Simulation summary

| Crystal | Space group | System | Functional | Remark | Result | experimental value |
|---|---|---|---|---|---|---|
| MgZnTe2 | P-4m2 | -2.25% biaxial strain in the (001) plane, other dimensions held | PBEsol | - | lowest q = 0 optical phonon frequency ν_opt (minus sign if imaginary) 32.48 cm⁻¹; mean clamped-ion dielectric constant 7.112; long-wavelength index of refraction (isotropic average) 2.667; Δn (n_e − n_o) -0.036 | - |
| silicon (Si) | P2_1/m, monoclinic | 4 GPa | rVV10 | - | computed direct gap E_g,dir 0.339 eV | Si (diamond, Fd-3m) at ambient pressure: smallest direct gap 3.4 eV (approximate) |
| Co8Al3C | P422, tetragonal | in the W8Al3C lattice | LDA | - | computed energy band gap 0.00 eV | - |
| Mg3SnTe4 | R-3m, rhombohedral | - | PBEsol | - | average volume per atom 27.2 Å³ per atom | - |
| TlHF2 | R-3m | - | vdW-DF3-opt2 | - | enthalpy of formation -1.74 eV per atom | - |
| Ca2MgPAs | Cmc2_1, orthorhombic | (010) plane strained biaxially by +1.6% | r2SCAN | without LO-TO splitting | highest phonon wavenumber at q = 0 (without LO–TO splitting) 340 cm⁻¹ | - |
| ZrSn2CuN | P4/mmm | - | PBEsol | without LO-TO splitting | highest phonon wavenumber at q = 0 (without LO–TO splitting) 494 cm⁻¹ | - |
| CsRb2KH4 | P4/mmm, tetragonal | - | PBEsol | - | lowest q = 0 optical phonon frequency ν_opt (minus sign if imaginary) 40.61 cm⁻¹ | - |
| α-zinc diphosphide | P4_32_12, tetragonal | +4.5% shear deformation between [001] and [100] | r2SCAN | - | mean distance to the closest neighbouring atom 2.231 Å; shortest P–X distance (X in the first shell) 2.168 Å; longest center-to-vertex distance in the P coordination polyhedron 2.408 Å | - |
| K2PbSSe | P21/m | - | PBEsol | - | bulk elastic modulus 15 GPa | - |
| Cs5AgO2Te | P4/mmm, tetragonal | - | HSE06 | - | computed direct gap E_g,dir 2.227 eV | - |
| AgAl3 | P4/nmm, tetragonal | - | MS2 | doubtful: the k-mesh, or the interpolation on it, may be too coarse | DOS within ~0.2 eV of E_F 0.305 states/eV per atom | - |
| PbH2CdO2Cl2 | P3m1 | - | mBEEF | - | conduction-band effective mass 0.40 m_0 | - |
| WCuPtNi | I-4m2, tetragonal | - | PBEsol | - | average volume per atom 13.0 Å³ per atom | - |
| Ag2ZnSiS4 | I-4, tetragonal | - | PBEsol | - | harmonic mean of the directional hole effective masses 0.916 m_0; Hill shear modulus 21.09 GPa; Hill-averaged Young's modulus 57.76 GPa; elastic modulus C11 96.23 GPa; elastic modulus C12 66.34 GPa | - |
| TlCl2Br | Cm, monoclinic | - | B1WC | - | computed energy band gap 2.99 eV | - |
| In4AlN5 | I-4m2 | - | HSE06 | - | computed direct gap E_g,dir 1.062 eV | - |
| Be2Sn2P3Bi | C2, monoclinic | - | LAK | doubtful: it includes the strain energy of another functional's geometry | enthalpy of formation -0.07 eV per atom | - |
| Sn7STe6 | R-3m, rhombohedral | - | r²SCANh | - | computed energy band gap 0.26 eV | - |
| Cs2AuCdI | P4/nmm | at 8 GPa | r2SCAN | - | lowest q = 0 optical phonon frequency ν_opt (minus sign if imaginary) 21.00 cm⁻¹ | - |
| Pd3Cd | R-3m, rhombohedral | - | PBEsol | - | DOS within ~0.4 eV of E_F 0.856 states/eV per atom; Γ-point frequency of the computational cell's topmost phonon branch 209.4 cm⁻¹ | - |
| NbTi5C6 | P-3m1 | - | PBEsol | - | average volume per atom 10.1 Å³ per atom | - |
| SrLaPd2As2 | P-3m1, trigonal | - | r2SCAN | - | average volume per atom 23.1 Å³ per atom | - |
| B8 magnesium telluride | - | - | SevenNet-0 (machine-learned potential) | - | enthalpy of formation -0.81 eV per atom | MgTe (wurtzite, P63mc): formation enthalpy -209.3 kJ/mol (298 K) |
| NbZr3C4 | Pmmm | - | MACE-MPA-0 (machine-learned potential) | - | lowest q = 0 optical phonon frequency ν_opt (minus sign if imaginary) 136.9 cm⁻¹ | - |
| Ba2CuSi | R3m, rhombohedral | - | PET-OMAD-S (machine-learned potential) | without LO-TO splitting | highest phonon wavenumber at q = 0 (without LO–TO splitting) 251 cm⁻¹ | - |
| HfVSn | I4/mmm, tetragonal | - | HSE03 | - | DOS within ~0.4 eV of E_F 0.494 states/eV per atom | - |
| ZnHOF | Cm, monoclinic | - | HSE06 | - | computed energy band gap 5.15 eV | ZnHOF (Pna21): optical gap 3.6 eV (298 K, direct transition assumed, UV-Vis Tauc plot) |
| ZrMo3C4 | I4/mmm, tetragonal | in the ZrTa3C4 lattice | GAM | - | DOS within ~0.2 eV of E_F 0.611 states/eV per atom | - |
| MgScZr2C | P4/mmm, tetragonal | - | r2SCAN | - | unit cell dimension a 4.607 Å; lattice parameter c 4.573 Å; theoretical density 4.512 g/cm3; mean distance to the closest neighbouring atom 2.485 Å | - |
| alpha′-Ag3In | - | uniaxial [111] strain of -1% | WC | doubtful: the k-mesh, or the interpolation on it, may be too coarse; without LO-TO splitting | highest phonon wavenumber at q = 0 (without LO–TO splitting) 167 cm⁻¹ | - |
| Ti3MoCN | Imm2, orthorhombic | - | r2SCAN | - | electron-phonon interaction constant lambda 0.393; electron mean free path at room temperature 4.336 nm | - |